When a (107)-oriented surface of Ca3Ni4Si4 in Immm, orthorhombic (no spin) is calculated with PBEsol, the E_surf is 1.2 J m⁻².
We ran r2SCAN on Rb2CuSb in Cmcm, orthorhombic and found that its volume per atom is 36 Å3/atom.
We ran PBEsol on MoCoSi in Pnma and found that its K0 is 264 GPa.
We ran r2SCAN+rVV10 on NaSb3O4Cl2 in Amm2 and found that its theoretical density is 5.21 g/cm3, its energy relative to the most stable decomposition products is 11 meV/atom and its cohesive energy of the solid is 3.91 eV/atom.
When Fe7Ni2 in Fmmm is calculated with r2SCAN, the ΔEf is 0.0 eV/atom.
When Ti3O in P-31c, trigonal is calculated with r2SCAN, the current spin polarisation (positive for majority spin) is 0.00 %, the smallest principal plasma frequency is 1.18 eV, the ħω_p (largest principal component) is 2.01 eV, the ρ0λ is 36.0 10⁻¹⁶ Ω m², the ρλ along the best axis is 22.7 10⁻¹⁶ Ω m² and the ρλ along the worst axis is 50.8 10⁻¹⁶ Ω m².
We ran r2SCAN on a (221)-oriented surface of B20 TcSi and found that its E_surf is 2.6 J m⁻².
We ran r2SCAN on TiCu3Zn in Cmcm and found that its ΔEf is -0.1 eV/atom.